First-principles data

We ran LDA on Li₂Mg₂Cu(0001) (R3̄m) and found that its work function Φ is 2.72 eV.